Computed values

the protonolysis reaction Ti(CH₃O)₂F₂(g) + CH₃OH(g) → Ti(CH₃O)₃F(g) + HF(g) was studied in ωB97X-D3(BJ), where its newly formed Ti–O bond distance in product 1 equals 1.78 Å, its Ti–O Mayer bond order in the first product (new bond) equals 1.00, its Hirshfeld charge of Ti in the first product equals 0.69 e, its r(H–F) for the bond formed in the second product equals 0.93 Å and its H–F Mayer bond order in the second product (new bond) equals 0.97.